DFT results

Compound & Functional & Remark & out-of-plane static dielectric constant of the film \\
\hline
Fd-3m C(111) on P-6m2 WN(0001) & r2SCAN+rVV10 & this method missed its lab check & 5.92 \\
BN(0001) (P63/mmc)/TaC(100) (Fm-3m) stack & r2SCAN+rVV10 & this method missed its lab check & 3.27 \\
Fm-3m SrF2(111) on P42/mnm MoO2(001) & r2SCAN+rVV10 & this method missed its lab check & 6.40 \\
GeO2(10-10) (P3121)/Ir(111) (Fm-3m) stack & r2SCAN+rVV10 & this method missed its lab check & 6.43 \\
ZrO2(001) (P42/nmc)/Ru(10-11) (P63/mmc) stack & r2SCAN+rVV10 & this method missed its lab check & 17.5 \\
Fd-3m MgAl2O4(110) on Im-3m W(110) & r2SCAN+rVV10 & this method missed its lab check & 7.92 \\
La2SiO5(100) (P21/c)/WSi2(001) (I4/mmm) stack & r2SCAN+rVV10 & this method missed its lab check & 13.4 \\
Zr3GeO8(001) (I-42m)/Ni(100) (Fm-3m) stack & r2SCAN+rVV10 & this method missed its lab check & 15.7 \\
Nb2O5(100) (C2/c)/Pt(111) (Fm-3m) stack & r2SCAN+rVV10 & it rests on a soft mode; this method missed its lab check & 40.2 \\
ZrO2(110) (Fm-3m)/Cu(110) (Fm-3m) stack & r2SCAN+rVV10 & it rests on a soft mode; this method missed its lab check & 36.5 \\
LaOBr(001) (P4/nmm)/Co(10-10) (P63/mmc) stack & r2SCAN+rVV10 & this method missed its lab check & 11.1 \\
LaScO3(100) (Pnma)/Pd(110) (Fm-3m) stack & r2SCAN+rVV10 & this method missed its lab check & 27.7 \\
Lu2O3(110) (Ia-3)/NiSi2(110) (Fm-3m) stack & r2SCAN+rVV10 & this method missed its lab check & 12.4 \\
Si3N4(10-10) (P63/m)/Ti(0001) (P63/mmc) stack, which rearranged & r2SCAN+rVV10 & this method missed its lab check & 7.80 \\
BN(110) (F-43m)/ML HfS2 stack & r2SCAN+rVV10 & this method missed its lab check & 7.14 \\
SiO2(100) (P41212)/NiAl(110) (Pm-3m) stack & r2SCAN+rVV10 & this method missed its lab check & 4.11 \\